## amorphous Si3N4, surface groups: 4.3 NH2/nm² + 4.3 NH/nm², reaction BuCCH → C6H10* (in which the surface's Si-N bond parts; BuCCH = 1-hexyne), 1.16 nm² cell
rev-vdW-DF2//r2SCAN+rVV10 results
remark: r2SCAN+rVV10 missed its lab check on barriers; its edge-sharing tetrahedra may be unusually reactive; one patch of a glass that a learned potential made; the slab has a lower form
activation barrier (from the adsorbed state): 2.15 eV
transition-state energy (relative to the separated reactants): 1.44 eV

## OH-terminated SiO2(101) (α-cristobalite, single silanols, 4.9 OH nm⁻²), etch step (*O)3SiF + NH3(g) → (*O)2SiF(NH2) + *OH (NH3 breaking the Si-O back bond), 1.63 nm² cell
rev-vdW-DF2//r2SCAN+rVV10 results
remark: r2SCAN+rVV10 missed its lab check on barriers; a higher saddle may lie on the way
activation barrier (from the adsorbed state): 1.69 eV
transition-state energy (relative to the separated reactants): 0.90 eV
reverse barrier: 0.63 eV